First-principles data

| Compound | Space group | Method | Remark | Energy of mixing ΔE$_{mix}$ (reference states: In$_{2}$AsSb and In$_{2}$PSb, both in space group Pmn21) [meV per atom] |
|---|---|---|---|---|
| In$_{4}$AsPSb$_{2}$ | Pm, no. 6 | MS2 | doubtful: it includes the strain energy of another functional's geometry | 1.202 |